formula  symmetry  system  functional  result
(110) CsYHgSe₃ surface  Cmcm, No. 63  d_slab = 12.2 Å  r2SCAN  surface energy 0.3 J/m²
NbS2H  R3m  sheet, 2 layers  rev-vdW-DF2  calculated smallest direct gap 2.072 eV
V₅RuSi₂  P-4m2, No. 115  -  optB86b-vdW  density of states within about 0.4 eV of the Fermi level 0.624 states/eV per atom
(001) V₃Cr₂ surface  I4/mmm, No. 139  d_slab = 7.3 Å  SevenNet-0 (machine-learned potential)  surface energy 3.0 J/m²